Calculated properties

We ran PET-OMAD-S (machine-learned potential) on TaSi3CGe3 [P3m1, #156] (remark: without LO-TO splitting) and found that its highest Γ-point phonon frequency is 635 1/cm.
When Ni6CuAgIn4 [I4/mmm, #139] is calculated with HSEsol, the atomic volume is 14 A^3/atom.
When MnFe3Te4 [P-42m, #111] is calculated with PET-OMat-S (machine-learned potential), the atomic volume is 23 A^3/atom.
We ran r2SCAN meta-GGA on SrCu2SnSb2 [P-3m1, #164] and found that its bulk modulus B0 is 56 GPa.
We ran DFT (PBEsol) on HfSn3S6Se2 [C2, #5] and found that its density ρ is 5.151 g/cm3, its ⟨dNN⟩ is 2.555 Å, its a-axis lattice constant is 12.74 Å, its unit cell dimension b is 7.352 Å, its c is 7.442 Å and its cell angle beta (conventional cell) is 125.1 °.
When CH2N4 [P1] is calculated with HSE12s, the calculated E_gap is 6.5 eV.
We ran HSE06 hybrid DFT on Ti2Pt2InSb [I-42d, #122] ((001) biaxial strain, ε = -1.2%) and found that its atomic volume is 19 A^3/atom.
When Mg4CdBeS6 [P2/m, #10] is calculated with HSE06 hybrid DFT, the ⟨d⟩ from the Be site to its 6 NNs is 2.498 Å.